Calculated properties

With HSE06, we obtain for CoIn4 (space group Im-3m, no. 229) a magnetization M of 0.28 μB per atom.
Calculations on Al3B3N3SbP2 (space group P31m, no. 157) ((0001) biaxial strain, ε = -0.75%) with r2SCAN yield a mean atomic volume of 12.2 Å3/atom.